Simulation summary

When C substituting for B (9-fold site) in ZrNbB2 (C2) (1 in 14) is calculated with r2SCAN meta-GGA, the electronic density of states near the Fermi level (within about 0.4 eV) is 0.331 states/eV per atom.
We ran GGA-PBEsol on a neutral vacant Bi site (VBi) in BiAs3 (R-3m) (supercell of 32 atoms) and found that its electronic density of states near the Fermi level (within about 0.4 eV) is 0.299 states/eV per atom.
When a 2D form of titanium(II) chloride (Fmm2) (2 monolayers) is calculated with r²SCAN+D3(BJ), the ionisation energy is 4.3 eV.
When PbFAt (P4/nmm) is calculated with r²SCAN+rVV10, the a is 4.239 Å, the c is 9.298 Å, the mass density is 8.668 g/cm3, the ⟨dNN⟩ is 2.848 Å and the mean interlayer spacing ⟨d⟩ is 9.298 Å.
We ran HISS on the (11-20) Ga2BP3 surface (P3m1) (3.6 Å thin film) and found that its conduction band minimum below the vacuum level is 3.7 eV.
We ran r2SCAN meta-GGA on S substituting for P (site 1 of 3) in In8P3As2Sb3 (Cm) (1 in 9) and found that its a is 7.636 Å, its b-axis length is 4.408 Å, its c is 28.71 Å, its ⟨dNN⟩ (dopant site, 4-fold coordination) is 2.718 Å and its volume change per atom is 0.694 %.
When Y2Ba2TeSe3H2 (Fmmm) is calculated with HSE06 hybrid DFT, the atomic volume is 28 Å^3/atom.
When the (001) CuZrGe surface (P4/nmm) (6.7 Å thin film) is calculated with GGA-PBEsol, the electronic density of states near the Fermi level (within about 0.2 eV) is 0.902 states/eV per atom.
When thulium(III) hydride (P63/mmc) is calculated with HSE06 hybrid DFT, the electronic density of states near the Fermi level (within about 0.2 eV) is 0.015 states/eV per atom and the largest atomic spin magnetic moment is 1.953 μ_B.
We ran r2SCAN meta-GGA on a neutral vacant Ca site (VCa) in Ga6CoCa (P4/mmm) (32-atom supercell, referenced to the pure elements) and found that its formation energy is 2.8 eV.
We ran MACE-MPA-0 (machine-learned potential) on Zn4Mg2SeS4Te (Cm) and found that its Hill-averaged shear modulus GH is 21.99 GPa, its Young's modulus (Voigt–Reuss–Hill average) is 58.02 GPa, its maximum zone-centre phonon frequency ω_max of the modelled cell is 336.6 1/cm, its mixing energy relative to Mg2Zn4Se5Te and Mg2Zn4S5Te in the Cm structure is -7.846 meV per atom, its Poisson's ratio (Hill) is 0.320 and its longitudinal sound speed in the polycrystalline material is 4.652 km s⁻¹.
When Al3Co4Ta (I4/mmm) is calculated with HSE12, the total magnetic moment per atom is 0.4 μ_B/atom.
We ran vdW-DF3-opt1 on the (0001) D024 Pt3Ti surface (4.5 Å thin film) and found that its calculated VBM–CBM gap is 0.0 eV.
We ran N12 on the (100) ZnPtSr2 surface (P21/m) (11.5 Å thin film) (remark: doubtful) and found that its electronic density of states near the Fermi level (within about 0.2 eV) is 0.476 states/eV per atom.
When Co8NbHf3 (R3m) is calculated with r²SCAN+rVV10, the electronic density of states near the Fermi level (within about 0.4 eV) is 0.896 states/eV per atom, the spin polarization P close to the Fermi level is -6.47 % and the largest atomic spin magnetic moment is 1.442 μ_B.
We ran HISS on a 2D form of Ga5In3Se4S4 (Pm) (1-layer-thick film) (remark: doubtful) and found that its ionisation energy is 6.7 eV.
We ran HSE06 hybrid DFT on Tl on the Cd site (TlCd) (site 2 of 4) in Cd4S3Te (Pm) (on 1 of 16 sublattice sites) and found that its calculated widest DOS gap near the Fermi level EF is 0.646 eV, its calculated ε(lowest unoccupied) − ε(highest occupied) is 0.315 eV, its net spin magnetisation per cell is 1 μ_B and its largest atomic spin magnetic moment is 0.213 μ_B.
When Rb on the Ba site (RbBa) (11-fold site) in Ba2SiSe4 (P21/m) (12.5% Rb substitution) is calculated with HSE06 hybrid DFT, the calculated widest DOS gap near the Fermi level EF is 2.816 eV and the calculated ε(lowest unoccupied) − ε(highest occupied) is 0.000 eV.
We ran WC on Au substituting for Ag in AgTlO2 (R-3m) (25% Au) and found that its electronic density of states near the Fermi level (within about 0.4 eV) is 0.300 states/eV per atom.
When a neutral vacant Au site (VAu) (site 1 of 4) in Al3Au8La3 (P-1) (28-atom supercell, referenced to the pure elements) is calculated with WC (remark: doubtful: it includes the strain energy of another functional's geometry), the formation energy is 1.3 eV.
When the (110) surface of Ba4SrZn5 (P4/mmm) (8.4 Å film) is calculated with HSE06 hybrid DFT, the WF is 2.5 eV.
We ran r2SCAN meta-GGA on Cd on the Al site (CdAl) (next to 8 Al, 2 Cu and 2 Ti) in Al9CuAgTi (P4mm) (on 1 of 36 sublattice sites) and found that its ΔE_sub is 0.6 eV.
When Ti3KO6 (P21/m) is calculated with SevenNet-0 (machine-learned potential), the formation energy from the elements is -2.9 eV/atom.
We ran r2SCAN meta-GGA on BaHfP2 (R-3m) and found that its a is 3.959 Å and its c is 21.64 Å.
We ran r2SCAN meta-GGA on Ni on the Pt site (NiPt) (site 1 of 2) in AuPdPt2Ba6 (R3) (on 1 of 6 sublattice sites) and found that its electronic density of states near the Fermi level (within about 0.4 eV) is 0.607 states/eV per atom.
When Hg on the Al site (HgAl) in sodalite-type C4A3 (on 1 of 12 sublattice sites) is calculated with LC-ωPBE (remark: doubtful: the run may have ended in a false, metastable or unconverged electronic or spin state), the calculated widest DOS gap near the Fermi level EF is 5.584 eV and the calculated ε(lowest unoccupied) − ε(highest occupied) is 0.000 eV.
We ran r2SCAN meta-GGA on In3PSb2 (Cm) and found that its a is 7.750 Å, its b-axis length is 13.45 Å, its c is 7.769 Å, its mass density is 5.380 g/cm3, its ⟨dNN⟩ is 2.673 Å and its conventional unit cell angle β is 109.3 deg.
We ran r2SCAN meta-GGA on Ag2AlGaSSe3 (P1) and found that its hole conductivity effective mass (directional harmonic mean) is 0.463 m0, its 50th-percentile optical transition energy is 5.603 eV and its mixing energy relative to Ag2Al2SSe3 and Ag2Ga2SSe3 in the C2 structure is 1.427 meV per atom.
We ran EAM (force field) on Cu6Pt5Pd3Co2 (P1) and found that its Hill-averaged shear modulus GH is 53.24 GPa, its Young's modulus (Voigt–Reuss–Hill average) is 144.1 GPa, its maximum zone-centre phonon frequency ω_max of the modelled cell is 252.0 1/cm, its Poisson's ratio (Hill) is 0.353, its longitudinal sound speed in the polycrystalline material is 4.084 km s⁻¹ and its vt (polycrystal) is 1.946 km s⁻¹.
When Bi on the Ti site (BiTi) in n = 2 Ruddlesden–Popper Ti2Sr3O7 (on 1 of 8 sublattice sites) is calculated with HSE06 hybrid DFT (remark: doubtful), the net spin magnetisation per cell is 0.500 μ_B and the largest atomic spin magnetic moment is 0.099 μ_B.
When VLuO3 perovskite is calculated with OFR2, the total magnetic moment per atom is 0.4 μ_B/atom.
When NiMg6O8 (Fm-3m) is calculated with MACE-MPA-0+D3(BJ) (machine-learned potential), the Hill-averaged shear modulus GH is 88.07 GPa, the Young's modulus (Voigt–Reuss–Hill average) is 218.9 GPa, the elastic tensor component C11 is 247.1 GPa, the elastic tensor component C12 is 89.16 GPa, the elastic tensor component C44 is 94.72 GPa and the Poisson's ratio (Hill) is 0.243.